Simulation summary

[rVV10] 1T-NbS2 in P-3m1, niobium-site zinc (Zn_Nb), dopant: Zn, 11.1%: DOS near E_F (about ±0.4 eV) = 0.472 states/eV per atom
[BLYP] Ga2Hf6Ni in P-62m, hafnium-site zirconium (Zr_Hf) (14-fold site), dopant: Zr, 16.7%: DOS near E_F (about ±0.4 eV) = 1.006 states/eV per atom
[HSE06] fluorite-type CoSi2: DOS near E_F (about ±0.4 eV) = 0.270 states/eV per atom
[r²SCAN+SOC] Sr5In3 in Fmmm: DOS near E_F (about ±0.4 eV) = 0.962 states/eV per atom
[LDA] B20 NiSi in P213, silicon-site tin (Sn_Si), dopant: Sn, 6.25%: DOS near E_F (about ±0.4 eV) = 0.361 states/eV per atom
[r2SCAN] C4Ti2VW in R-3m, tungsten-site iron (Fe_W), 1/4 substitution: DOS near E_F (about ±0.4 eV) = 0.343 states/eV per atom
[PBEsol] Ga2N2TaTi3 in P3m1: DOS near E_F (about ±0.4 eV) = 0.441 states/eV per atom
[HSE06] S4SnW in P1: DOS near E_F (about ±0.4 eV) = 0.267 states/eV per atom